First-principles data

PBEsol predicts that Y2Mn3CoGa4 (P-4m2, #115) (lattice parameters set to Y2Mn3CoSi4 values) has a mean density of states in a window of roughly ±0.2 eV centred on EF of 0.756 states/eV per atom, a DOS spin polarization near EF of -18.33 % and a highest spin moment of any atom of 2.380 Bohr magnetons.
r²SCAN+rVV10 gives Sr4AuIn3 (Pmm2, #25) a mean density of states in a window of roughly ±0.2 eV centred on EF of 0.640 states/eV per atom.
PBEsol gives BaYMn4P4 (P4/mmm, #123) (external pressure of 3 GPa) a mean density of states in a window of roughly ±0.2 eV centred on EF of 0.758 states/eV per atom, a DOS spin polarization near EF of -28.73 % and a highest spin moment of any atom of 1.270 Bohr magnetons.
PBEsol gives Co5PbGe (P4/mmm, #123) a mean density of states in a window of roughly ±0.2 eV centred on EF of 1.667 states/eV per atom, a DOS spin polarization near EF of -78.87 %, a Voigt–Reuss–Hill shear modulus of 34.46 GPa, a polycrystalline Young's modulus (Hill) of 97.10 GPa, a stiffness matrix element C11 of 228.3 GPa and a stiffness matrix element C12 of 137.8 GPa.
r²SCAN predicts that Rh7Ag (Fm-3m, #225) has a mean density of states in a window of roughly ±0.2 eV centred on EF of 1.458 states/eV per atom.
r²SCAN+rVV10 predicts that molybdenum diarsenide (C2/m, #12) (+3.6% biaxial strain parallel to (001)) has a mean density of states in a window of roughly ±0.2 eV centred on EF of 0.452 states/eV per atom.
r²SCAN predicts that NbS (P-6m2) (-2% biaxial strain in the (10-10) plane) has a mean density of states in a window of roughly ±0.2 eV centred on EF of 0.571 states/eV per atom, a ⟨vF⟩ of 5.907 10⁵ m/s, a strain energy of 15.17 meV/atom and a mean in-plane stress σ∥ (positive = tensile) of -7.909 GPa.
LDA predicts that TaCo4Cu (F-43m, #216) (+1.5% biaxial strain parallel to (001)) has a mean density of states in a window of roughly ±0.2 eV centred on EF of 1.381 states/eV per atom, a DOS spin polarization near EF of -53.66 % and a highest spin moment of any atom of 0.766 Bohr magnetons.
SCAN predicts that HfInTe2 (R-3m) (on the lattice of HfInSe2) has a mean density of states in a window of roughly ±0.2 eV centred on EF of 0.435 states/eV per atom and a ⟨vF⟩ of 7.094 10⁵ m/s.
LDA gives Mo3Fe (Pm-3n) a mean density of states in a window of roughly ±0.2 eV centred on EF of 1.589 states/eV per atom and a highest spin moment of any atom of 0.001 Bohr magnetons.
LDA gives VAl4 (I4/m, #87) a mean density of states in a window of roughly ±0.2 eV centred on EF of 0.618 states/eV per atom.
mTASK predicts that SmSF (P4/nmm) has a mean density of states in a window of roughly ±0.2 eV centred on EF of 1.023 states/eV per atom, a DOS spin polarization near EF of 99.90 % and a highest spin moment of any atom of 5.103 Bohr magnetons.
LDA gives VNi7 (Fm-3m) (+1% biaxial strain in the (001) plane) a mean density of states in a window of roughly ±0.2 eV centred on EF of 1.341 states/eV per atom, a DOS spin polarization near EF of -21.33 % and a highest spin moment of any atom of 0.318 Bohr magnetons.
mTASK predicts that Zr2GeC MAX phase (P6_3/mmc, #194) (+2.25% biaxial strain in (0001), no Poisson relaxation) has a mean density of states in a window of roughly ±0.2 eV centred on EF of 0.356 states/eV per atom.
LDA gives SnCdSe2 (P4/mmm, #123) (lattice parameters set to SnGeSe2 values) a mean density of states in a window of roughly ±0.2 eV centred on EF of 0.207 states/eV per atom and a ⟨vF⟩ of 7.230 10⁵ m/s.
r²SCAN gives WCu4 (I4/m, #87) (lattice parameters set to WNi4 values) a mean density of states in a window of roughly ±0.2 eV centred on EF of 0.817 states/eV per atom, a stiffness matrix element C11 of 334.7 GPa, a stiffness matrix element C12 of 224.6 GPa, a stiffness matrix element C13 of 312.0 GPa, a stiffness matrix element C33 of 295.8 GPa and a stiffness matrix element C44 of 104.7 GPa.
LDA predicts that TaRuCo2 (P4/mmm, #123) (+2.4% strain along [100], no Poisson relaxation) has a mean density of states in a window of roughly ±0.2 eV centred on EF of 1.034 states/eV per atom, a ⟨vF⟩ of 3.223 10⁵ m/s, a strain energy of 8.905 meV/atom and a tension-positive uniaxial stress of 9.612 GPa.
LDA predicts that Mn2AlGaN (P4/mmm, #123) (lattice parameters set to Mn2RuGaN values) has a mean density of states in a window of roughly ±0.2 eV centred on EF of 0.854 states/eV per atom, a DOS spin polarization near EF of -20.72 %, a highest spin moment of any atom of 1.084 Bohr magnetons, a MAE per atom (> 0 for easy axis) of 0.043 meV/atom, a MCA energy density (+ easy axis, − easy plane) of 0.617 MJ/m³ and an orbital magnetic moment μL of the most magnetic species of 0.019 Bohr magnetons.
vdW-DF3-opt2 gives TaAgCu (P4/nmm) a mean density of states in a window of roughly ±0.2 eV centred on EF of 0.410 states/eV per atom.
PBEsol predicts that V3Cr2C2N3 (R3m, #160) has a mean density of states in a window of roughly ±0.2 eV centred on EF of 0.802 states/eV per atom, a DOS spin polarization near EF of 22.24 % and a highest spin moment of any atom of 2.073 Bohr magnetons.
LDA predicts that B2 PdAl (Pm-3m, #221) (+0.8% biaxial strain parallel to (001)) has a mean density of states in a window of roughly ±0.2 eV centred on EF of 0.312 states/eV per atom and a ⟨vF⟩ of 10.50 10⁵ m/s.
SCAN gives In2GaPBi2 (I-4m2, #119) a mean density of states in a window of roughly ±0.2 eV centred on EF of 0.077 states/eV per atom.
SCAN predicts that Sc2ZnSb4 (P-4m2) has a mean density of states in a window of roughly ±0.2 eV centred on EF of 0.327 states/eV per atom.
SCAN+rVV10 predicts that Ru3Al2Si (Cmmm, #65) (+4.5% biaxial strain in (100), no Poisson relaxation) has a mean density of states in a window of roughly ±0.2 eV centred on EF of 0.603 states/eV per atom, a strain energy of 88.02 meV/atom and a mean in-plane stress σ∥ (positive = tensile) of 22.07 GPa.
LAK predicts that Na6CdSn2 (C2/m, #12) (-1% biaxial strain parallel to (100)) has a mean density of states in a window of roughly ±0.2 eV centred on EF of 0.086 states/eV per atom.
AM05 predicts that Cs2KVI6 (Fm-3m, #225) (remark: doubtful: the average over energy may be far from the value at the Fermi level itself, and can even change the other way) has a mean density of states in a window of roughly ±0.2 eV centred on EF of 0.770 states/eV per atom.
BEEF-vdW gives ZnIrBr6 (R-3, #148) a mean density of states in a window of roughly ±0.2 eV centred on EF of 0.688 states/eV per atom.
BLYP gives Hf3Rh (Pm-3n, #223) a mean density of states in a window of roughly ±0.2 eV centred on EF of 1.264 states/eV per atom.
SOGGA11 predicts that Ag8Pb (I4/mmm, #139) has a mean density of states in a window of roughly ±0.2 eV centred on EF of 0.244 states/eV per atom.
optB88-vdW predicts that TiSnTaS6 (R3, #146) has a mean density of states in a window of roughly ±0.2 eV centred on EF of 0.207 states/eV per atom.
PBEsol gives YCu4Al2 (I4/mmm) (-1.2% biaxial strain in the (001) plane) a mean density of states in a window of roughly ±0.2 eV centred on EF of 0.375 states/eV per atom, a strain energy of 3.983 meV/atom and a mean in-plane stress σ∥ (positive = tensile) of -3.646 GPa.
r²SCAN predicts that Ti5Nb4Al (P4/mmm, #123) (lattice parameters set to Ti5W4Al values) has a mean density of states in a window of roughly ±0.2 eV centred on EF of 1.486 states/eV per atom.